formula, system, functional, remark, energy of the equally strained parent crystal relative to the unstrained bulk monoclinic (P21/c) phase [meV per cation]
unsupported 8-cation-layer (101) slab cleaved from ferroelectric o-HfO2 (Pca21), "polar axis along c, under +3% biaxial strain, clean surfaces", PBEsol on r²SCAN+rVV10 geometries, not checked against measurements, 124.1